Simulation summary

At the BLYP level, SbAlP$_{2}$ [R3m] (remark: doubtful: it includes the strain energy of another functional's geometry) shows an enthalpy of formation of -0.2 eV per atom.
At the PBE level, hexagonal WC [P-6m2] ((0001)-plane biaxial strain: +1%) shows a N(E) within ~0.2 eV of E$_{F}$ of 0.154 states/eV per atom, a mean magnitude of the group velocity on the Fermi surface of 5.033 10⁵ m/s, an energy difference ΔE with respect to the unstrained lattice of 5.542 meV per atom and a mean in-plane normal stress in the tension-positive convention of 8.303 GPa.
At the PBEsol level, Al$_{2}$SbBi [R3m] (remark: without LO-TO splitting) shows a top zone-centre optical mode of 312 cm^-1.
According to PBEsol, Cd$_{3}$PAs [Cmme] has an enthalpy of formation of 0.1 eV per atom.
At the PBE level, SnSi$_{4}$C$_{5}$ [P3m1] shows a volume of 12 A^3/atom.
At the PBEsol level, Al$_{8}$P$_{3}$As$_{5}$ [R3m] ((0001)-plane biaxial strain: +1%) shows an out-of-plane strain normal to (0001) of -0.539 %.
According to PBE, Cu$_{2}$TeSe [P-6m2] ((0001)-plane biaxial strain: -1%) has a N(E) within ~0.2 eV of E$_{F}$ of 0.572 states/eV per atom, an energy difference ΔE with respect to the unstrained lattice of 1.157 meV per atom and a mean in-plane normal stress in the tension-positive convention of -0.913 GPa.
At the LDA level, GeSi$_{3}$O$_{8}$ [C2] ((100)-plane biaxial strain: -1%) shows a maximum first-shell bond length around silicon of 1.620 Å and an out-of-plane strain normal to (100) of 0.100 %.
According to SevenNet-l3i5 (machine-learned potential), GeSiO4 [P21] (+1.5% uniaxial strain along [100]) has an energy difference ΔE with respect to the unstrained lattice of 0.565 meV per atom and a uniaxial stress (tension positive) of 0.783 GPa.
According to r2SCAN+rVV10, AlB$_{3}$N$_{4}$ [C2/m] ((001)-plane biaxial strain: +0.5%) has a m$_{e}$* of 0.86 m0.
According to PW91, FeNi [Pm-3m] has an enthalpy of formation of 0.0 eV per atom.
At the PBE+U level, LiFeNO$_{4}$ [P2$_{1}$2$_{1}$2$_{1}$] shows a maximum atom-resolved spin moment of 3.730 μB.